- MgZrIrCo (#129): optB86b-vdW+SOC DOS near E_F (about ±0.4 eV) 0.460 states/eV per atom, largest local spin magnetic moment μ_spin 0.622 Bohr magnetons, largest magnitude of the atomic orbital moment μ_L 0.023 Bohr magnetons